When the (010) face of Ag2 In5 Sn1 in Cm (6.4 Å film) is calculated with optPBE-vdW (remark: doubtful), the DOS near E_F (about ±0.2 eV) is 0.354 states/eV per atom. We ran DFT (LDA) on the (001) face of Au6 Cu5 Ni1 in Immm (6.0 Å film) and found that its DOS near E_F (about ±0.2 eV) is 0.466 states/eV per atom. We ran DFT (r2SCAN) on a film, in (100) orientation, of Au2 Cu8 Si1 (about 13 Å thick (on the ordered crystal's own axes)) and found that its DOS near E_F (about ±0.2 eV) is 0.266 states/eV per atom. We ran MS-B86bl on the (0001) face of Nb1 W2 in P-3m1 (11.0 Å film) and found that its DOS near E_F (about ±0.2 eV) is 0.868 states/eV per atom. We ran r2SCAN+SOC on the (001) face of Al5 Nb1 Ru6 in Immm (6.4 Å film) and found that its DOS near E_F (about ±0.2 eV) is 0.723 states/eV per atom. When the (110) face of In3 Sr4 Zn1 in P4/mmm (11.1 Å film) is calculated with DFT (LDA) (remark: doubtful), the DOS near E_F (about ±0.2 eV) is 0.556 states/eV per atom. We ran PBEsol+SOC on the (100) surface of Co3Ni in Pmmn (4.0 Å film) and found that its DOS near E_F (about ±0.2 eV) is 0.985 states/eV per atom, its largest local spin magnetic moment μ_spin is 1.727 Bohr magnetons and its largest single-atom μ_orb (magnitude) is 0.082 Bohr magnetons. When Ba2 Ga1 Pt1 in R3m is calculated with MVS, the DOS near E_F (about ±0.2 eV) is 1.128 states/eV per atom.